Calculations on Os_Si in beta-silicon nitride (charge +1, spin 1/2, about Cs symmetry, nucleus: Si with 4 N at 1.73 to 1.75 Å, 3.26 Å from the atom with the most spin, mean of 2 alike) with r2SCAN on HSE06 geometries yield a local spin population from Voronoi analysis of 0.008 electrons.

Calculations on Ta_Hf-Hᵢ in polar orthorhombic hafnium dioxide (space group Pca2₁, No. 29) (charge -3, spin 1/2, about C1 symmetry, nucleus: O with 3 Hf at 2.04 to 2.61 Å and 1 Ta at 2.11 Å, 2.11 Å from the atom with the most spin) with r2SCAN on HSE06 geometries (remark: the electron may be partly the host's own) yield a local spin population from Voronoi analysis of 0.041 electrons.

With r2SCAN on HSE06 geometries, we obtain for C on O's site next to Mg on Al's site in alpha-Al2O3 (space group R-3c) (charge 0, spin 1/2, about C1 symmetry, nucleus: C with 1 O at 1.57 Å and 3 Al at 1.94 to 2.05 Å, part of the defect and with the most spin) a local spin population from Voronoi analysis of 0.700 electrons.

Calculations on In on Si's site next to interstitial Cr in diamond cubic Si (space group Fd-3m) (charge +1, spin 2, about Cs symmetry, nucleus: Si with 3 Si at 2.34 to 2.37 Å, 1 In at 2.58 Å and 1 Cr at 2.85 Å, 2.85 Å from the atom with the most spin) with PBEsol on HSE06 geometries yield a local spin population from Voronoi analysis of 0.069 electrons.

With r2SCAN on HSE06 geometries, we obtain for W on C's site in C (space group Fd-3m) (charge -1, spin 1/2, about D2d symmetry, nucleus: C with 4 C at 1.54 to 1.56 Å, 2.96 Å from the atom with the most spin, mean of 4 alike) a local spin population from Voronoi analysis of 0.004 electrons.

Calculations on As_Si-Zr_Si in alpha-quartz silicon dioxide (space group P3₂21, No. 154) (charge 0, spin 1/2, about C1 symmetry, nucleus: Si with 4 O at 1.61 to 1.63 Å, 3.11 Å from the atom with the most spin) with DD-PBE0 on HSE06 geometries (remark: this charge is never the stable one) yield a local spin population from Voronoi analysis of 0.008 electrons.

With r2SCAN on HSE06 geometries, we obtain for Co_Zr in baddeleyite (zirconium oxide) (charge +1, spin 2, about C1 symmetry, nucleus: Co with 6 O at 1.73 to 2.19 Å, part of the defect and with the most spin) (remark: a lower, rearranged state exists; the ground state is unsure) a local spin population from Voronoi analysis of 2.383 electrons.

With PBEsol on HSE06 geometries, we obtain for Ga_Ge-S_Ge in diamond-cubic germanium (space group Fd3̄m, No. 227) (at the measured lattice, charge 0, spin 1/2, about C3v symmetry, nucleus: Ge with 4 Ge at 2.45 to 2.46 Å, 9.78 Å from the atom with the most spin, mean of 3 alike) (remark: the cell is far too small for this state; sensitive to the k-mesh) a local spin population from Voronoi analysis of 0.005 electrons.

With r2SCAN on HSE06 geometries, we obtain for Ru on Si's site in 4H-SiC (space group P63mc) (4H polytype, charge +1, spin 1/2, on the hexagonal site of Si, about C1 symmetry, nucleus: C with 3 Si at 1.90 to 1.91 Å and 1 Ru at 1.95 Å, 1.95 Å from the atom with the most spin, mean of 3 alike) (remark: sensitive to the k-mesh) a local spin population from Voronoi analysis of 0.024 electrons.

With PBEsol on HSE06 geometries, we obtain for S_P-V_P in zinc-blende indium(III) phosphide (space group F4̄3m, No. 216) (charge +1, spin 1/2, about C1 symmetry, nucleus: P with 4 In at 2.55 to 2.57 Å, 2.57 Å from the atom with the most spin) (remark: this charge is never the stable one) a local spin population from Voronoi analysis of 0.058 electrons.

Calculations on Co_Sn in tetragonal rutile stannic oxide (charge -1, spin 2, about D2h symmetry, nucleus: Sn with 6 O at 2.04 to 2.09 Å, 3.15 Å from the atom with the most spin, mean of 2 alike) with PBEsol on HSE06 geometries yield a local spin population from Voronoi analysis of 0.000 electrons.

Calculations on Li_Ga-Sn_Ga in hexagonal gallium(III) nitride (charge 0, spin 1/2, about C1 symmetry, nucleus: Sn with 4 N at 2.00 to 2.08 Å, part of the defect, 4.67 Å from the atom with the most spin) with DD-PBE0 on HSE06 geometries yield a local spin population from Voronoi analysis of 0.000 electrons.

Calculations on B_Si-F_O in hafnon (hafnium orthosilicate) (charge -1, spin 1/2, about Cs symmetry, nucleus: F with 2 Hf at 2.06 to 2.18 Å, part of the defect, 2.64 Å from the atom with the most spin) with PBEsol on HSE06 geometries (remark: this charge is never the stable one) yield a local spin population from Voronoi analysis of 0.001 electrons.

With PBEsol on HSE06 geometries, we obtain for Re_Ga in monoclinic IGZO (space group P2/m, No. 10) (Ga and Zn ordered in rows, charge +1, spin 3/2, about C1 symmetry, nucleus: In with 6 O at 2.13 to 2.25 Å, 3.7 Å from the atom with the most spin) a local spin population from Voronoi analysis of 0.010 electrons.

With PBEsol on HSE06 geometries, we obtain for W on Ti's site in rutile TiO2 (space group P42/mnm) (charge 0, spin 1, about Cs symmetry, nucleus: Ti with 6 O at 1.88 to 2.01 Å, 2.89 Å from the atom with the most spin) a local spin population from Voronoi analysis of 0.108 electrons.

Calculations on C on O's site next to N on O's site in HfZrO4 (space group Pc) (polar orthorhombic phase, Hf and Zr in alternate (001) planes, charge 0, spin 1/2, on the O site with 2 Hf and 2 Zr at a mean 2.19 Å and the O site with 2 Hf and 2 Zr at a mean 2.19 Å, about C1 symmetry, nucleus: Hf with 6 O at 2.02 to 2.26 Å and 1 N at 2.56 Å, 3.6 Å from the atom with the most spin) with HSE06 yield a local spin population from Voronoi analysis of 0.022 electrons, a PAW-sphere s spin population of the atom of 0.001 electrons, a l = 1 component of the spin population in the atom's PAW sphere of 0.002 electrons and a d-projected spin magnetization within the atom's PAW sphere of 0.014 electrons.

With r2SCAN on HSE06 geometries, we obtain for Mn_La in hexagonal lanthanum(III) oxide (charge 0, spin 2, about C1 symmetry, nucleus: La with 7 O at 2.36 to 2.75 Å, 4.03 Å from the atom with the most spin, mean of 2 alike) a local spin population from Voronoi analysis of 0.004 electrons.

Calculations on B_Al-Ga_Al in wurtzite aluminum nitride (charge +1, spin 1/2, about C1 symmetry, nucleus: Al with 4 N at 1.86 to 1.88 Å, 1.88 Å from the atom with the most spin, the lower in isotropic coupling's size of 2 such) with r2SCAN on HSE06 geometries yield a local spin population from Voronoi analysis of -0.002 electrons.

Calculations on vanadium on the Si site in sinoite (disilicon dinitride oxide) (charge 0, spin 1/2, about C1 symmetry, nucleus: Si with 1 O at 1.62 Å and 3 N at 1.71 to 1.73 Å, 3.07 Å from the atom with the most spin) with HSE06 yield a local spin population from Voronoi analysis of 0.003 electrons, a PAW-sphere s spin population of the atom of 0.001 electrons, a l = 1 component of the spin population in the atom's PAW sphere of 0.001 electrons and a d-projected spin magnetization within the atom's PAW sphere of 0.001 electrons.

Calculations on C_As-V_As in zinc-blende gallium(III) arsenide (space group F4̄3m, No. 216) (charge -1, spin 1/2, about C1 symmetry, nucleus: Ga with 3 As at 2.48 to 2.49 Å, with the most spin) with PBEsol on HSE06 geometries (remark: this charge is never the stable one) yield a local spin population from Voronoi analysis of 0.324 electrons.

Calculations on C on B's site next to S on N's site in BN (space group F-43m) (charge +1, spin 1/2, about C3v symmetry, nucleus: N with 4 B at 1.53 to 1.58 Å, 4.39 Å from the atom with the most spin, mean of 3 alike) with r2SCAN on HSE06 geometries yield a local spin population from Voronoi analysis of 0.010 electrons.

Calculations on Ge on Y's site next to interstitial O in cubic Y2O3 (space group Ia-3) (charge 0, spin 1/2, on the Y site with 6 O at a mean 2.28 Å, about C1 symmetry, nucleus: Y with 7 O at 2.17 to 3.03 Å, 2.17 Å from the atom with the most spin) with HSE06 (remark: this charge is never the stable one) yield a local spin population from Voronoi analysis of -0.010 electrons, a PAW-sphere s spin population of the atom of -0.001 electrons, a l = 1 component of the spin population in the atom's PAW sphere of -0.004 electrons and a d-projected spin magnetization within the atom's PAW sphere of -0.012 electrons.